Relaxed structures from a DFT study of an ordered monolayer of the amine C10H6F17N (R-NH2 → RNH2*, R = 1H,1H,2H,2H-perfluorodecyl) on bare wurtzite ZnO(10-10)

They can include metastable forms, forms that only their symmetry keeps from distorting, and reference structures, such as a clean host or a free molecule. Many lattices were held, and may come from another functional. Learned potentials proposed many of the starting structures, and made any amorphous part.

A slab (10 C, 17 F, 6 H, 1 N, 16 O and 16 Zn atoms), relaxed in rev-vdW-DF2 with the first 16 atoms held:
66
Lattice="-3.2257 5.1962 0 -3.2257 -5.1962 0 0 0 42" pbc="T T F"
O -4.84 1.972 1
O -1.615 1.972 1
Zn -4.844 0.163 1.344
Zn -1.618 0.163 1.344
Zn -3.227 -2.618 1.815
Zn -3.227 2.578 1.815
O -3.231 -0.655 1.964
O -3.231 4.541 1.964
O -3.223 -3.255 3.765
O -3.223 1.941 3.765
Zn -3.227 -0.017 3.878
Zn -3.227 5.179 3.878
Zn -4.836 2.556 4.675
Zn -1.61 2.556 4.675
O -4.839 -0.666 4.758
O -1.613 -0.666 4.758
O -4.826 1.949 6.601
O -1.601 1.926 6.575
Zn -1.613 -0.06 6.664
Zn -4.834 -0.036 6.666
Zn -3.238 -2.631 7.536
O -3.224 -0.648 7.631
Zn -3.187 2.536 7.554
O -3.224 4.523 7.606
O -3.227 -3.258 9.439
O -3.161 1.936 9.484
Zn -3.205 5.139 9.521
Zn -3.255 -0.054 9.583
Zn -1.587 -2.465 10.039
Zn -4.796 -2.545 10.486
O -4.858 -0.641 10.477
O -1.605 -0.642 10.496
H -1.554 0.549 11.816
H -5.73 1.044 11.876
N -1.299 1.493 12.206
C -3.129 -3.743 12.692
H -2.798 -2.72 12.931
H -1.944 1.734 12.967
F -3.995 -0.23 13.339
H -3.359 4.727 13.674
C -2.968 -4.662 13.91
C -4.744 0.38 14.325
F -4.162 1.622 14.541
H -3.532 -4.27 14.772
F -5.071 -1.727 15.34
F -2.368 -1.243 15.276
C -4.591 -0.47 15.626
C -3.148 -0.623 16.217
F -2.635 0.619 16.456
F -5.389 0.091 16.586
F -3.564 -2.709 17.289
F -4.066 2.986 17.253
C -3.082 -1.457 17.55
C -1.644 -1.593 18.169
F -1.158 -0.343 18.417
F -3.881 -0.855 18.477
F -2.577 1.99 19.221
F -5.31 1.53 19.271
C -1.591 -2.416 19.508
C -3.381 2.636 20.116
F -2.377 -1.799 20.438
F -2.867 3.876 20.361
F -3.819 0.594 21.318
C -3.31 1.837 21.46
F -2.009 1.733 21.818
F -3.978 2.477 22.441

A slab (10 C, 17 F, 6 H, 1 N, 16 O and 16 Zn atoms), relaxed in rev-vdW-DF2 with the first 16 atoms held:
66
Lattice="6.4513 0 0 0 5.1962 0 0 0 42" pbc="T T F"
O 1.611 1.972 1
O 4.837 1.972 1
Zn 1.607 0.163 1.344
Zn 4.833 0.163 1.344
Zn 3.224 2.578 1.815
Zn 6.45 2.578 1.815
O 3.22 4.541 1.964
O 6.446 4.541 1.964
O 0.003 1.941 3.765
O 3.228 1.941 3.765
Zn 3.225 5.179 3.878
Zn 6.45 5.179 3.878
Zn 1.616 2.556 4.675
Zn 4.841 2.556 4.675
O 1.612 4.53 4.758
O 4.838 4.53 4.758
O 1.617 1.926 6.577
O 4.862 1.942 6.6
Zn 1.603 5.139 6.663
Zn 4.851 5.15 6.668
Zn 3.221 2.541 7.528
Zn 0.037 2.549 7.564
O 0.003 4.534 7.642
O 3.225 4.527 7.596
O 3.221 1.931 9.439
O 0.062 1.935 9.491
Zn 3.202 5.131 9.514
Zn 0.011 5.14 9.588
Zn 4.858 2.742 10.04
Zn 1.656 2.623 10.495
O 1.623 4.536 10.51
O 4.817 4.567 10.464
H 1.646 0.516 11.787
H 3.897 0.891 11.936
N 1.896 1.458 12.203
C 3.284 1.39 12.71
H 3.675 2.409 12.869
H 1.235 1.696 12.951
F 5.415 4.61 13.524
H 2.879 4.802 13.888
C 3.384 0.579 14.009
F 5.575 1.47 14.341
C 4.824 0.302 14.397
H 2.894 1.113 14.84
F 0.525 3.672 15.521
C 4.948 4.913 15.838
F 4.196 3.764 15.87
F 0.671 0.546 16.308
C 6.393 4.587 16.355
F 4.39 0.626 16.698
F 1.916 2.617 17.612
C 6.444 4.023 17.824
F 5.675 2.897 17.876
F 2.243 4.74 18.166
C 1.431 3.66 18.348
F 5.919 4.968 18.658
F 3.203 1.605 19.733
C 1.474 3.255 19.868
F 0.57 2.252 20.075
F 3.812 3.713 20.078
C 2.874 2.764 20.37
F 1.119 4.338 20.62
C 2.963 2.489 21.91
F 4.177 1.95 22.171
F 2.009 1.618 22.306
F 2.84 3.631 22.616

A slab (10 C, 17 F, 6 H, 1 N, 16 O and 16 Zn atoms), relaxed in rev-vdW-DF2 with the first 16 atoms held:
66
Lattice="-3.2257 5.1962 0 -3.2257 -5.1962 0 0 0 42" pbc="T T F"
O -4.84 1.972 1
O -1.615 1.972 1
Zn -4.844 0.163 1.344
Zn -1.618 0.163 1.344
Zn -3.227 -2.618 1.815
Zn -3.227 2.578 1.815
O -3.231 -0.655 1.964
O -3.231 4.541 1.964
O -3.223 -3.255 3.765
O -3.223 1.941 3.765
Zn -3.227 -0.017 3.878
Zn -3.227 5.179 3.878
Zn -4.836 2.556 4.675
Zn -1.61 2.556 4.675
O -4.839 -0.666 4.758
O -1.613 -0.666 4.758
O -4.839 1.921 6.574
O -1.613 1.951 6.604
Zn -4.835 -0.065 6.667
Zn -1.612 -0.035 6.662
Zn -3.197 -2.643 7.545
O -3.218 -0.659 7.625
Zn -3.254 2.542 7.551
O -3.228 4.527 7.613
O -3.184 -3.265 9.457
O -3.277 1.925 9.47
Zn -3.248 5.134 9.537
Zn -3.189 -0.069 9.564
Zn -4.845 -2.514 10.042
Zn -1.62 -2.531 10.506
O -4.839 -0.68 10.461
O -1.597 -0.625 10.511
H -4.8 0.507 11.662
H -3.793 -3.536 12.241
N -4.923 1.433 12.162
H -3.324 4.471 12.676
H -4.133 1.54 12.804
C -2.966 -3.799 12.924
C -0.088 0.015 13.494
H -2.942 -3.032 13.713
H -1.104 0.051 13.918
F -4.312 -0.652 14.09
F -2.7 2.423 14.324
C -5.594 -0.439 14.584
C -2.817 3.424 15.273
F -5.479 0.537 15.554
F -4.138 3.534 15.604
F -3.928 -2.359 16.187
F -2.417 0.651 16.314
C -2.012 2.993 16.549
C -2.51 1.663 17.23
F -5.329 -1.203 17.47
F -3.816 1.822 17.584
F -3.623 -4.144 18.153
F -2.176 -1.081 18.332
C -1.697 1.252 18.514
C -2.227 -0.047 19.226
F -1.755 2.278 19.413
F -3.524 0.149 19.601
F -3.345 4.498 20.154
F -1.947 -2.811 20.392
C -1.417 -0.462 20.502
C -1.947 -1.747 21.226
F -1.455 0.554 21.412
F -3.197 -1.558 21.699
F -4.351 3.181 22.265

A slab (20 C, 34 F, 12 H, 2 N, 40 O and 40 Zn atoms), relaxed in rev-vdW-DF2 with the first 40 atoms held:
148
Lattice="3.2257 10.3924 0 -6.4513 5.1962 0 0 0 42" pbc="T T F"
O -1.615 1.972 1
O -4.84 7.168 1
O -1.615 7.168 1
O 1.611 7.168 1
O -1.615 12.364 1
Zn -4.844 5.359 1.344
Zn -1.618 5.359 1.344
Zn 1.607 5.359 1.344
Zn -1.618 10.555 1.344
Zn 1.607 10.555 1.344
Zn -0.001 2.578 1.815
Zn -3.227 7.774 1.815
Zn -0.001 7.774 1.815
Zn -3.227 12.97 1.815
Zn -0.001 12.97 1.815
O -3.231 4.541 1.964
O -0.005 4.541 1.964
O -3.231 9.737 1.964
O -0.005 9.737 1.964
O -3.231 14.933 1.964
O 0.003 1.941 3.765
O -3.223 7.137 3.765
O 0.003 7.137 3.765
O -3.223 12.333 3.765
O 0.003 12.333 3.765
Zn -3.227 5.179 3.878
Zn -0.001 5.179 3.878
Zn -3.227 10.376 3.878
Zn -0.001 10.376 3.878
Zn -3.227 15.572 3.878
Zn -1.61 2.556 4.675
Zn -4.836 7.752 4.675
Zn -1.61 7.752 4.675
Zn 1.616 7.752 4.675
Zn -1.61 12.948 4.675
O -4.839 4.53 4.758
O -1.613 4.53 4.758
O -4.839 9.726 4.758
O -1.613 9.726 4.758
O 1.612 9.726 4.758
O -1.626 1.952 6.606
O -4.857 7.127 6.579
O -1.64 7.128 6.585
O 1.623 7.134 6.585
O -1.611 12.317 6.575
Zn -4.841 5.146 6.664
Zn -1.621 5.136 6.674
Zn -4.847 10.342 6.667
Zn -1.607 10.334 6.665
Zn 1.609 10.359 6.667
Zn -0.01 7.747 7.484
Zn -3.2 12.951 7.535
Zn 0.007 2.564 7.555
O -3.236 4.536 7.632
O -0.006 4.546 7.63
Zn -3.263 7.733 7.552
O -3.224 9.718 7.598
O 0.003 9.729 7.638
Zn -0.034 12.945 7.563
O -3.231 14.932 7.617
O -0.018 7.112 9.419
O -3.218 12.329 9.434
O 0.012 1.946 9.468
O -3.267 7.118 9.464
Zn -3.25 10.334 9.513
O -0.069 12.344 9.491
Zn -3.206 15.544 9.547
Zn -3.236 5.126 9.578
Zn 0.013 5.122 9.603
Zn 0.015 10.368 9.584
Zn 1.599 7.952 10.025
Zn -1.638 2.732 10.07
Zn -1.637 7.904 10.087
O -4.848 4.541 10.509
O -1.617 4.557 10.504
Zn -4.84 7.858 10.477
O -1.619 9.739 10.469
O -4.819 9.759 10.479
O 1.63 9.767 10.494
Zn -1.665 13.023 10.519
H -4.775 5.742 11.735
H -1.659 10.912 11.766
H -3.947 11.33 11.888
H -0.51 1.144 12.216
N -4.902 6.698 12.18
N -1.925 11.841 12.188
H 2.624 8.622 12.542
H -0.162 3.634 12.626
F 0.318 7.486 12.718
C -3.305 11.693 12.709
H -4.119 6.861 12.823
C 0.268 1.5 12.914
H -1.272 12.048 12.952
F -2.427 2.524 13.296
C -3.829 13.004 13.291
C -0.079 2.897 13.444
H -3.337 10.909 13.479
H -6.154 5.978 13.749
C 1.199 7.64 13.783
F 0.973 9.994 13.933
F -1.68 5.201 14.007
F -1.506 9.495 14.037
H 0.695 3.254 14.147
H -3.206 13.326 14.144
C -1.396 2.849 14.181
F -4.096 4.71 14.475
F 1.074 6.509 14.567
C 0.713 8.848 14.632
C -1.807 4.167 14.888
C -0.804 8.864 15.032
F -1.27 7.593 15.133
F -1.377 1.875 15.158
C -3.283 4.178 15.446
F -0.485 13.297 15.687
F 1.467 8.854 15.778
F -0.929 4.366 15.924
F -2.767 11.194 15.861
F -3.406 9.077 16.099
F -5.287 6.432 16.23
C -1.082 9.597 16.393
F -0.304 10.714 16.458
C -2.575 10.048 16.584
F -2.763 6.153 16.699
F -2.536 14.702 16.694
C -3.476 4.995 16.772
C -4.975 5.37 17.036
F 1.243 5.542 17.371
F -0.744 8.75 17.411
F -3.008 4.243 17.811
F 2.075 11.12 17.907
F -3.965 12.495 17.935
C -2.956 10.338 18.078
F -0.022 2.617 18.229
C -4.257 11.198 18.237
C -5.295 5.759 18.52
C -0.197 1.339 18.671
F -3.134 9.147 18.718
F -1.925 11.011 18.669
F -4.286 6.545 18.997
F -5.355 4.616 19.263
C 1.574 5.989 19.672
F 0.585 6.91 19.72
F 1.053 4.782 19.969
C -0.749 1.413 20.131
F -1.797 2.268 20.152
F 2.054 10.595 20.551
F -3.937 11.502 20.591
F 0.205 1.869 20.974

A slab (20 C, 34 F, 12 H, 2 N, 40 O and 40 Zn atoms), relaxed in rev-vdW-DF2 with the first 40 atoms held:
148
Lattice="-12.9026 5.1962 0 -3.2257 -5.1962 0 0 0 42" pbc="T T F"
O -8.066 -3.225 1
O -4.84 -3.225 1
O -14.517 1.971 1
O -11.291 1.972 1
O -8.066 1.972 1
Zn -14.521 0.163 1.344
Zn -11.295 0.163 1.344
Zn -8.07 0.163 1.344
Zn -4.844 0.163 1.344
Zn -1.618 0.163 1.344
Zn -6.453 -2.618 1.815
Zn -3.227 -2.618 1.815
Zn -12.904 2.578 1.815
Zn -9.678 2.578 1.815
Zn -6.453 2.578 1.815
O -12.908 -0.656 1.964
O -9.682 -0.656 1.964
O -6.457 -0.656 1.964
O -3.231 -0.656 1.964
O -12.908 4.541 1.964
O -6.449 -3.256 3.765
O -3.223 -3.256 3.765
O -12.9 1.941 3.765
O -9.674 1.941 3.765
O -6.449 1.941 3.765
Zn -12.903 -0.017 3.878
Zn -9.678 -0.017 3.878
Zn -6.452 -0.017 3.878
Zn -3.227 -0.017 3.878
Zn -12.903 5.179 3.878
Zn -8.061 -2.64 4.675
Zn -4.836 -2.64 4.675
Zn -14.513 2.556 4.675
Zn -11.287 2.556 4.675
Zn -8.061 2.556 4.675
O -11.29 -0.666 4.758
O -8.065 -0.666 4.758
O -4.839 -0.666 4.758
O -1.613 -0.666 4.758
O -11.29 4.53 4.758
O -4.869 -3.258 6.59
O -14.497 1.938 6.585
O -11.269 1.921 6.572
O -4.846 1.935 6.584
O -8.051 1.951 6.604
Zn -11.27 -0.065 6.672
Zn -14.494 -0.05 6.666
Zn -8.07 -0.035 6.671
Zn -4.849 -0.047 6.664
Zn -1.613 -0.05 6.663
Zn -3.231 -2.648 7.475
Zn -12.861 2.559 7.521
Zn -6.487 -2.632 7.556
O -12.885 -0.668 7.622
O -6.454 -0.652 7.63
O -3.231 -0.669 7.61
Zn -9.686 2.544 7.554
Zn -6.428 2.561 7.572
O -12.895 4.541 7.598
O -9.667 -0.651 7.658
O -3.236 -3.289 9.412
O -12.862 1.94 9.423
O -6.492 -3.252 9.471
Zn -3.206 -0.034 9.536
O -9.694 1.935 9.473
O -6.423 1.944 9.49
Zn -9.642 -0.053 9.615
Zn -6.487 -0.051 9.565
Zn -12.901 -0.046 9.554
Zn -12.861 5.112 9.553
Zn -1.605 -2.476 10.014
Zn -4.847 -2.492 10.084
Zn -8.066 2.74 10.087
O -1.602 -0.652 10.436
Zn -11.278 2.661 10.443
Zn -8.064 -2.545 10.525
O -4.827 -0.658 10.457
O -14.489 -0.624 10.473
O -11.286 -0.631 10.538
O -8.049 -0.639 10.539
H -4.692 0.481 11.704
H -11.577 0.649 11.889
N -4.837 1.413 12.185
N -11.573 1.643 12.214
H -13.07 4.05 12.163
H -6.881 0.947 12.29
H -13.673 1.647 12.335
H -9.781 -1.758 12.787
H -4.039 1.581 12.808
H -10.769 1.751 12.841
C -12.818 2.01 12.932
C -6.087 1.31 12.968
C -12.867 3.533 13.116
F -4.816 -4.323 13.164
F -8.834 2.57 13.499
H -11.892 3.891 13.483
C -9.671 -2.528 13.572
F -2.276 -1.644 13.713
H -5.977 0.557 13.767
H -12.872 1.499 13.908
C -1.014 -1.237 14.108
H -8.866 -2.194 14.25
C -1.069 0.32 14.307
C -7.735 2.614 14.36
F -3.015 -4.412 14.458
F -10.984 -0.226 14.518
F -5.518 -2.197 14.585
F -7.806 1.479 15.137
F -13.469 -0.859 15.174
C -11.141 -1.35 15.294
F -13.678 3.375 15.342
F -3.203 0.408 15.362
C -5.13 -4.374 15.532
C -5.157 -2.818 15.753
F -3.91 -2.405 16.103
C -12.495 -1.228 16.068
F -10.131 -1.381 16.216
F -7.437 -2.384 16.322
F -5.727 -0.085 16.388
F -9.603 2.759 16.597
F -1.397 0.264 16.665
F -11.75 0.921 16.792
F -14.38 1.133 16.756
C -6.182 -2.372 16.871
C -12.448 -0.169 17.23
C -5.908 -0.936 17.443
F -8.13 -0.066 17.557
C -13.859 0.312 17.711
F -6.152 -3.258 17.904
F -11.446 4.42 17.852
F -4.764 -0.971 18.186
F -11.793 -0.723 18.292
C -7.058 -0.366 18.343
F -6.207 1.876 18.286
F -1.98 -2.055 18.486
F -3.281 -3.81 18.917
C -6.685 0.934 19.131
C -13.816 1.094 19.076
F -12.681 1.854 19.125
C -2.139 -3.151 19.281
F -7.426 -1.309 19.259
F -7.8 1.411 19.726
F -13.779 0.187 20.094
F -5.761 0.685 20.082
C -2.337 -2.643 20.745
F -3.298 -1.692 20.746
F -14.093 3.091 21.219
F -2.725 -3.647 21.559

A slab (20 C, 34 F, 12 H, 2 N, 40 O and 40 Zn atoms), relaxed in rev-vdW-DF2 with the first 40 atoms held:
148
Lattice="3.2257 10.3924 0 -6.4513 5.1962 0 0 0 42" pbc="T T F"
O -1.615 1.972 1
O -4.84 7.168 1
O -1.615 7.168 1
O 1.611 7.168 1
O -1.615 12.364 1
Zn -4.844 5.359 1.344
Zn -1.618 5.359 1.344
Zn 1.607 5.359 1.344
Zn -1.618 10.555 1.344
Zn 1.607 10.555 1.344
Zn -0.001 2.578 1.815
Zn -3.227 7.774 1.815
Zn -0.001 7.774 1.815
Zn -3.227 12.97 1.815
Zn -0.001 12.97 1.815
O -3.231 4.541 1.964
O -0.005 4.541 1.964
O -3.231 9.737 1.964
O -0.005 9.737 1.964
O -3.231 14.933 1.964
O 0.003 1.941 3.765
O -3.223 7.137 3.765
O 0.003 7.137 3.765
O -3.223 12.333 3.765
O 0.003 12.333 3.765
Zn -3.227 5.179 3.878
Zn -0.001 5.179 3.878
Zn -3.227 10.376 3.878
Zn -0.001 10.376 3.878
Zn -3.227 15.572 3.878
Zn -1.61 2.556 4.675
Zn -4.836 7.752 4.675
Zn -1.61 7.752 4.675
Zn 1.616 7.752 4.675
Zn -1.61 12.948 4.675
O -4.839 4.53 4.758
O -1.613 4.53 4.758
O -4.839 9.726 4.758
O -1.613 9.726 4.758
O 1.612 9.726 4.758
O -1.611 1.925 6.577
O -4.855 7.147 6.605
O -1.619 7.124 6.573
O 1.6 7.125 6.583
O -1.594 12.333 6.587
Zn -1.616 5.142 6.668
Zn -4.836 5.161 6.668
Zn -4.85 10.329 6.681
Zn -1.617 10.345 6.667
Zn 1.625 10.335 6.665
Zn -0.023 7.734 7.538
Zn -3.211 7.763 7.533
Zn -3.227 12.941 7.489
Zn 0.029 12.949 7.548
Zn -0.035 2.556 7.563
O -3.229 4.539 7.63
O -0.016 4.538 7.645
O -3.226 9.744 7.626
O 0.008 9.718 7.601
O -3.218 14.925 7.639
O -3.202 7.137 9.436
O -0.012 7.108 9.448
O -3.221 12.31 9.425
O -0.081 1.956 9.494
Zn -0.015 10.341 9.515
O 0.016 12.336 9.454
Zn -0.036 5.118 9.61
Zn -3.202 5.153 9.562
Zn -3.205 10.318 9.607
Zn -3.207 15.569 9.578
Zn -4.857 7.927 10.022
Zn -1.614 13.16 10.049
Zn 1.608 7.9 10.088
Zn -1.579 7.847 10.404
Zn -1.665 2.646 10.546
O -4.825 4.585 10.514
O -4.843 9.747 10.474
O 1.614 9.735 10.469
O -1.583 9.751 10.471
O -1.64 4.561 10.57
H 1.637 10.902 11.757
H -1.772 5.851 11.944
H -0.652 11.205 11.944
N -1.864 6.857 12.222
H -3.505 8.184 12.172
N 1.35 11.814 12.206
H -3.921 6.445 12.277
C -3.235 7.224 12.65
H -3.825 3.301 12.685
F -2.883 12.596 12.739
C -0.006 11.581 12.758
H -1.157 7.09 12.925
H -1.215 1.639 12.959
C -0.592 12.843 13.392
H 0.029 10.779 13.51
F 0.689 2.402 13.731
F -4.564 9.471 13.831
C -2.025 12.598 13.83
C -3.423 7.413 14.161
F 1.704 9.103 14.183
H -3.228 2.75 14.277
F -5.469 4.517 14.351
C -4.691 8.219 14.379
F -2.158 11.366 14.442
H -2.591 7.998 14.593
H -3.493 6.455 14.699
C -2.542 13.661 14.839
F -0.372 4.759 15.15
F 1.923 7.149 15.201
C 2.376 8.434 15.173
F -0.972 2.739 15.854
C -5.106 8.406 15.865
F 0.412 10.738 16.012
F -1.844 13.479 16.006
C -0.108 3.779 16.071
F -0.27 8.631 16.201
F -5.055 7.19 16.491
F -4.182 9.224 16.454
C 2.052 9.104 16.559
C 0.568 9.579 16.721
F 2.85 10.201 16.711
F -2.746 4.098 17.061
F -1.927 6.153 17.052
F -1.993 10.522 17.441
C -0.389 4.383 17.49
F 2.33 8.201 17.545
C -1.858 4.934 17.67
F 0.462 5.426 17.707
F -0.589 12.098 18.146
C 0.163 9.842 18.219
F -0.145 3.408 18.415
C -1.04 10.831 18.37
F -4.584 5.338 18.537
F -0.163 8.647 18.793
F 1.231 10.372 18.884
F -3.444 7.184 19.035
C -2.29 5.099 19.169
C -3.637 5.874 19.363
F -2.434 3.855 19.716
F -1.301 5.766 19.833
C -1.726 10.824 19.774
F -2.603 11.852 19.83
F -2.399 9.673 19.98
C -4.221 5.837 20.813
F -0.804 10.981 20.751
F -5.304 6.647 20.855
F -4.607 4.589 21.152
F -3.31 6.278 21.708

A slab (10 C, 17 F, 6 H, 1 N, 24 O and 24 Zn atoms), relaxed in rev-vdW-DF2 with the first 24 atoms held:
82
Lattice="-6.4513 5.1962 0 -3.2257 -5.1962 0 0 0 42" pbc="T T F"
O -4.84 -3.225 1
O -8.066 1.972 1
O -4.84 1.972 1
Zn -8.07 0.163 1.344
Zn -4.844 0.163 1.344
Zn -1.618 0.163 1.344
Zn -3.227 -2.618 1.815
Zn -6.453 2.578 1.815
Zn -3.227 2.578 1.815
O -6.457 -0.655 1.964
O -3.231 -0.655 1.964
O -6.457 4.541 1.964
O -3.223 -3.256 3.765
O -6.449 1.941 3.765
O -3.223 1.941 3.765
Zn -6.452 -0.017 3.878
Zn -3.227 -0.017 3.878
Zn -6.452 5.179 3.878
Zn -4.836 -2.64 4.675
Zn -8.061 2.556 4.675
Zn -4.836 2.556 4.675
O -8.065 -0.666 4.758
O -4.839 -0.666 4.758
O -1.613 -0.666 4.758
O -4.817 -3.259 6.589
O -8.065 1.935 6.583
O -4.858 1.935 6.59
Zn -4.832 -0.053 6.668
Zn -1.614 -0.051 6.676
Zn -8.073 -0.048 6.663
Zn -3.224 2.539 7.492
Zn -3.201 -2.637 7.563
O -6.456 -0.674 7.608
O -3.228 -0.654 7.639
Zn -6.476 2.565 7.552
O -6.447 4.544 7.633
O -3.223 1.917 9.429
O -3.215 -3.269 9.472
Zn -6.449 -0.026 9.515
O -6.479 1.95 9.463
Zn -3.199 -0.071 9.616
Zn -6.48 5.133 9.589
Zn -4.837 -2.459 10.099
Zn -4.84 2.726 10.084
Zn -1.644 -2.559 10.483
O -1.605 -0.659 10.502
O -8.044 -0.639 10.491
O -4.863 -0.626 10.483
H -7.833 0.551 11.797
N -7.876 1.519 12.207
H -5.477 0.181 12.29
H -6.141 2.722 12.414
F -3.694 1.934 12.628
H -8.701 1.544 12.811
C -6.663 1.918 12.967
C -5.685 0.757 13.217
F -3.267 -0.788 13.525
F -1.187 0.721 13.452
C -4.37 1.326 13.691
H -6.973 2.366 13.92
H -6.079 0.06 13.975
C -3.379 0.31 14.329
C -1.933 0.887 14.59
F -4.575 2.32 14.634
F -5.229 -2.976 14.868
F -8.702 -0.273 14.874
F -2.678 -3.386 15.497
F -3.918 -0.095 15.527
F -1.347 -1.158 15.674
C -1.186 0.194 15.78
C -9.324 0.497 15.818
F -6.634 1.188 16.387
F -6.717 -1.023 16.607
F -1.743 0.621 16.951
C -8.661 0.221 17.213
C -7.096 0.159 17.165
F -5.899 4.223 17.689
F -2.577 -3.98 18.071
F -5.075 0.013 18.394
C -6.391 0.275 18.556
F -6.523 1.518 19.065
F -6.914 -0.62 19.423

A slab (10 C, 17 F, 6 H, 1 N, 24 O and 24 Zn atoms), relaxed in rev-vdW-DF2 with the first 24 atoms held:
82
Lattice="9.677 0 0 0 5.1962 0 0 0 42" pbc="T T F"
O 1.611 1.972 1
O 4.837 1.972 1
O 8.062 1.972 1
Zn 1.607 0.163 1.344
Zn 4.833 0.163 1.344
Zn 8.059 0.163 1.344
Zn 3.224 2.578 1.815
Zn 6.45 2.578 1.815
Zn 9.676 2.578 1.815
O 3.22 4.541 1.964
O 6.446 4.541 1.964
O 9.671 4.541 1.964
O 0.003 1.941 3.765
O 3.228 1.941 3.765
O 6.454 1.941 3.765
Zn -0.001 5.179 3.878
Zn 3.225 5.179 3.878
Zn 6.45 5.179 3.878
Zn 1.616 2.556 4.675
Zn 4.841 2.556 4.675
Zn 8.067 2.556 4.675
O 1.612 4.53 4.758
O 4.838 4.53 4.758
O 8.064 4.53 4.758
O 1.605 1.931 6.588
O 4.855 1.933 6.59
O 8.076 1.925 6.579
Zn 1.615 5.139 6.682
Zn 4.83 5.142 6.671
Zn 8.078 5.137 6.663
Zn 6.483 2.54 7.547
Zn 3.228 2.555 7.5
Zn 9.664 2.546 7.556
O 0.001 4.529 7.638
O 3.228 4.534 7.65
O 6.456 4.525 7.6
O 3.231 1.927 9.436
O 6.491 1.927 9.459
O 9.674 1.921 9.465
Zn 6.476 5.13 9.517
Zn 3.228 5.15 9.629
Zn 9.662 5.127 9.59
Zn 1.614 2.735 10.115
Zn 4.86 2.731 10.079
Zn 8.103 2.615 10.466
O 8.046 4.528 10.503
O 1.605 4.56 10.506
O 4.873 4.562 10.484
H 7.857 0.538 11.78
N 7.914 1.505 12.203
H 5.505 0.198 12.306
H 6.196 2.729 12.401
F 3.761 1.954 12.547
H 8.744 1.515 12.802
C 6.709 1.926 12.962
C 5.711 0.786 13.225
F 2.989 4.685 13.419
C 4.394 1.394 13.655
H 7.026 2.378 13.913
H 6.082 0.105 14.006
F 1.597 2.003 14.078
F 0.389 4.854 14.221
C 3.387 0.418 14.332
F 4.596 2.433 14.551
C 2.127 1.105 14.967
C 0.974 0.115 15.37
F 4.048 4.98 15.356
F 9.015 1.831 15.588
F 7.872 4.383 15.553
F 2.536 1.773 16.083
F 1.502 4.257 16.055
C 9.541 0.762 16.272
F 6.469 1.231 16.375
C 8.356 5.009 16.671
C 7.151 0.557 17.346
F 5.758 3.798 17.27
F 0.43 1.203 17.427
F 8.833 4.067 17.533
C 6.133 4.815 18.076
F 7.609 1.454 18.265
F 5.04 0.342 18.405
F 6.672 4.307 19.204

A slab (10 C, 17 F, 6 H, 1 N, 24 O and 24 Zn atoms), relaxed in rev-vdW-DF2 with the first 24 atoms held:
82
Lattice="9.677 0 0 0 5.1962 0 0 0 42" pbc="T T F"
O 1.611 1.972 1
O 4.837 1.972 1
O 8.062 1.972 1
Zn 1.607 0.163 1.344
Zn 4.833 0.163 1.344
Zn 8.059 0.163 1.344
Zn 3.224 2.578 1.815
Zn 6.45 2.578 1.815
Zn 9.676 2.578 1.815
O 3.22 4.541 1.964
O 6.446 4.541 1.964
O 9.671 4.541 1.964
O 0.003 1.941 3.765
O 3.228 1.941 3.765
O 6.454 1.941 3.765
Zn -0.001 5.179 3.878
Zn 3.225 5.179 3.878
Zn 6.45 5.179 3.878
Zn 1.616 2.556 4.675
Zn 4.841 2.556 4.675
Zn 8.067 2.556 4.675
O 1.612 4.53 4.758
O 4.838 4.53 4.758
O 8.064 4.53 4.758
O 1.588 1.929 6.587
O 4.85 1.93 6.588
O 8.074 1.924 6.577
Zn 1.619 5.137 6.681
Zn 4.835 5.139 6.676
Zn 8.076 5.137 6.664
Zn 6.481 2.542 7.539
Zn 3.215 2.551 7.486
Zn 9.653 2.544 7.572
O 0.004 4.528 7.633
O 6.46 4.526 7.613
O 3.23 4.528 7.65
O 3.193 1.91 9.415
O 6.478 1.925 9.449
O 9.631 1.933 9.488
Zn 6.493 5.128 9.541
Zn 0.003 5.136 9.572
Zn 3.239 5.136 9.641
Zn 4.826 2.716 10.021
Zn 1.586 2.733 10.111
Zn 8.037 2.646 10.489
O 4.885 4.532 10.483
O 1.609 4.557 10.51
O 8.079 4.555 10.518
H 8.295 0.615 11.816
H 6.106 0.603 12.137
N 7.974 1.529 12.229
F 3.808 1.545 12.395
H 5.752 3.189 12.419
C 6.669 1.22 12.858
H 8.654 1.85 12.926
C 5.83 2.452 13.241
F 3.044 3.88 13.373
C 4.433 1.955 13.565
H 6.828 0.603 13.758
F 1.689 1.332 14.008
H 6.245 2.974 14.115
F 0.429 3.643 14.15
C 3.454 2.941 14.271
F 4.517 0.844 14.389
C 2.199 2.235 14.902
C 1.026 3.202 15.301
F 4.127 3.558 15.296
F 9.066 1.481 15.493
F 7.917 4.108 15.537
F 2.613 1.573 16.02
F 1.533 4.268 15.982
C 9.602 2.53 16.202
F 6.543 2.029 16.364
C 8.423 3.468 16.638
F 0.5 2.057 17.339
C 7.232 2.711 17.327
F 5.815 4.65 17.27
F 8.911 4.401 17.504
C 6.214 3.638 18.071
F 7.709 1.818 18.241
F 5.135 2.901 18.417
F 6.765 4.152 19.19
